DFT results

Formula & Symmetry & Method & Average distance from P to its 7 nearest neighbors [Å] \\
\hline
Ba10As3P3 & Amm2 & r2SCAN & 3.368 \\